First-principles data

clean Si₀.₅Ge₀.₅(100)-p(2×2) with asymmetric dimers after uptake of 4.9 HF/nm², surface area of 1.23 nm² per cell by r2SCAN+rVV10 (remark: a rebuilt layer, which a real surface needn't reach; one random arrangement of the alloy) -> mean net atomic charge (Bader) after modification, surface Ge with 1 added H neighbors 0.26 e